DFT (r2SCAN) predicts that tetragonal AgNi₄La₂Ge₃ (P-4m2) has an atomic volume of 17.4 Å^3/atom. DFT (r2SCAN) predicts that monoclinic Cu₆PtPd₃ (P2₁/m) has an atomic volume of 12.9 Å^3/atom. DFT (r2SCAN) predicts that monoclinic Ti₆ON₅ (C2/m) has an atomic volume of 9.6 Å^3/atom. DFT (r2SCAN) gives monoclinic ZnMgGe₂O₆ (C2/c) an atomic volume of 11.1 Å^3/atom. r2SCAN+U+rVV10 predicts that triclinic MoOSeCl₇ (P-1) has an atomic volume of 24.8 Å^3/atom. DFT (r2SCAN) predicts that orthorhombic Pt₁₀YLa (Pmmm) has an atomic volume of 18.4 Å^3/atom. r2SCAN+rVV10 predicts that triclinic C₁₇H₁₅N₃S₂ (P-1) has an atomic volume of 9.9 Å^3/atom. DFT (r2SCAN) predicts that orthorhombic PdRh₅Zr₆ (Immm) has an atomic volume of 17.8 Å^3/atom.